Computed values

Formula	Symmetry	Case	Method	Remark	²⁵Mg NQCC [MHz]	Spin density integrated over the atom's Voronoi cell [electrons]
MgO	Fm-3m	Li on Mg's site next to Li on Mg's site, charge -1, spin 1/2, about C2v symmetry, nucleus: Mg with 6 O at 2.07 to 2.13 Å, 2.13 Å from the atom with the most spin, mean of 2 alike	PBEsol on HSE06 geometries	HSE06, which gave the structure, may spread the hole too far	1.22	-0.003